First-principles data

a Cu1 Hf1 Pd1(110) slab (No. 107) (14.3 Å thick layer) was studied in WC, where its work function Φ equals 4.43 eV.

A (0001) film of Au3Sb2 (about 8 Å thick) was studied in v2-sregTM, where its work function Φ equals 4.45 eV.

A neutral W-on-Ta antisite in TaW6Al (P4/mmm) (32-atom cell) was studied in PBEsol, where its D(E) averaged from about 0.4 eV below to about 0.4 eV above EF equals 0.683 states/eV per atom.

Ca1 Cu1 Ga1 Pd1 (No. 160) was studied in PET-OMAD-S (machine-learned potential), where its C44 equals 15.48 GPa, its polycrystalline Poisson's ratio ν (Hill average) equals 0.294, its polycrystalline longitudinal elastic wave velocity vl equals 3.767 km/s, its speed of sound (shear waves, polycrystal) equals 2.033 km/s and its Debye temperature from elastic constants equals 252.5 K.